| formula | symmetry | case | method | surface energy [J/m^2] |
|---|---|---|---|---|
| Zr2S3 | C2/m | (001) surface | DFT-r2SCAN | 0.64 |
| Ti7SiO16 | Pc | (001) face | DFT-r2SCAN | 1.13 |
| Zr3N2 | Fddd | (012) face | r2SCAN+rVV10 | 2.16 |
| MoNi4 | I4/m | (121) surface, no spin | DFT-r2SCAN | 2.50 |
| WB4 (tungsten tetraboride) | P6_3/mmc | (10-12) face | r2SCAN+rVV10 | 3.72 |
| SrAu5 | P6/mmm | (30-31) face | DFT-r2SCAN | 0.86 |
| La3Tb | I4/mmm | (001) face | DFT-r2SCAN | 0.80 |
| Li2Ga3SbO8 | R-3m | (10-14) face | DFT-r2SCAN | 1.33 |
| Fe3Co4Ge2 | P-3m1 | (01-11) face | DFT-r2SCAN | 2.37 |
| Hf2SnN MAX phase | P63/mmc | (0001) surface | DFT-PBEsol | 1.65 |
| Ga2Ti2O7 | P2/m | (100) surface | DFT-r2SCAN | 1.10 |
| BaPd2Sb2 | I4/mmm | (112) face | DFT-r2SCAN | 0.61 |